Compound & Symmetry & Case & Theory & Result \\
\hline
MgGaAlO4 & P4122 & - & r²SCAN & calculated Eg 4.5 eV \\
Ba8Zr7TiO24 & Pm-3m & - & HSE & calculated Eg 4.2 eV \\
Ag3AuIn2Ga2Te8 & P-4 & temperature: 900, bands: hse06, doping: 19 & Boltzmann transport in two models of scattering (r2SCAN's bands fitted to HSE06's, with spin-orbit coupling) & two-signed thermopower at 900 K -269 μV/K \\
CaNi2O4 & Pbcm & - & r²SCAN & B0 154 GPa \\
Mg3ZnS4 & P-43m & - & r²SCAN & mean atomic volume 22 A^3/atom \\
Cd4BeTe5 & I-4 & - & PBEsol, with the gap widened to HSE06's & high-frequency dielectric constant with the band gap corrected to the HSE06 value 7.2; static permittivity εs (HSE06-corrected band gap) 10.2 \\
Li2NiSnO4 & P2/m & - & r2SCAN+U & B0 118 GPa \\
BaMg3Al2Si2O10F2 & C2 & - & HSE & mean atomic volume 12 A^3/atom \\
Sc10TaNb9O40 & C2 & - & r2SCAN, of the electrons alone, at long wavelengths & double refraction 0.083; refractive index (RI) 2.273 \\
Ra8Hg4Sn3Bi & Pm-3m & (110) surface & GGA-PBEsol & E_surf 0.5 J/m^2 \\
Pt5Al2O4 & P-3m1 & (10-10) face & r²SCAN & E_surf 1.7 J/m^2 \\
CdZnInSbTe2 & Cc & - & r2SCAN+rVV10 & G 19 GPa; elastic modulus (E) 50 GPa \\
FeF3 & P6322 & start: r²SCAN & G₀W₀@r2SCAN & Eg (G0W0/r2SCAN) 5.38 eV; minimum direct quasiparticle gap within a single spin channel (G_0W_0, r²SCAN starting point) 5.44 eV; spin splitting of the conduction band edge (r2SCAN+G0W0) 0.00 eV; spin splitting ΔE_VBM (G₀W₀/r²SCAN) 0.00 eV \\
La3InSiTe7 & P63 & - & HSE & calculated Eg 0.7 eV \\
Sr8BiSb3Se2 & C2 & - & r2SCAN+rVV10 & net spin moment 0.0 μB/atom \\
BiTa3S6 & P-62m & - & r²SCAN & mean atomic volume 21 A^3/atom \\